Calculated properties

- CaPd4Sn2 in I4/mcm: optPBE-vdW (remark: doubtful: it includes the strain energy of another functional's geometry) formation energy per atom -0.6 eV atom⁻¹